Formula	Symmetry	Theory	Remark	Energy of mixing from SiO2 and GeO2 in the P6222 structure [meV/atom]
Si2GeO6	C222	DFT-PBEsol	doubtful: the cell and its end members may not have kept one structure	3.328